First-principles data

compound	functional	remark	log10 k_f(200 °C) in s⁻¹	log10 k_f(300 °C) in s⁻¹	log10 k_f(400 °C) in s⁻¹	lg(k_rev/s⁻¹) at 300 °C, site-normalised, unit coverages
elementary step CH3C(O)CHCHCHCHCH* + * → CH2C(O)CHCHCHCHCH* + H* on Mo(110)	harmonic transition-state theory on rev-vdW-DF2	this method missed its lab check on barriers	5.7	6.9	7.8	1.4